formula  system  functional  remark  result
bare MgO(100)  C atom (in a molecule with no bond to the surface; bonded to 3 C and Ru; one of 2 alike) of intact adsorbed Ru(EtCp)2, coverage 0.71 per nm²  r²SCAN+rVV10  -  shortest bond length C-C 1.43 Å; longest bond length C-C 1.50 Å; bond length C-Ru 2.20 Å; height above the adsorbate-free surface's top heavy atom 4.3 Å
H–Si(111) (one H on each surface Si)  ordered monolayer of the alkene C9H10 (Si-H* + R-CH=CH2 → Si-CH2CH2R*, R = benzyl), areal density 3.91 nm⁻², 2-molecule supercell  rev-vdW-DF2  this kind of calculation missed its lab check; such tilts were far too large  mean tilt of the tails from the surface normal 54 degrees
a bilayer of PtSSe (Se-Pt-S from the bottom) on PtSe2 midway between AbC AcB and AbC BaC stacking  sites lettered from the bottom, anions in capitals, strained to a common lattice  LDA  not checked against measurements  energy relative to AbC AcB stacking 32.46 meV per unit cell; interlayer spacing between the facing atomic planes 2.870 Å; electrostatic potential step (vacuum above minus below) -653.2 mV
reaction iPr-dad* → CH3CH(CH2)NCHCHNCH(CH3)CH3* + H* on Al-terminated NiAl(100)  iPr-dad: 1,4-diisopropyl-1,4-diazabutadiene  optB88-vdW//rev-vdW-DF2  not checked against measurements  reaction energy (each species adsorbed separately) -0.60 eV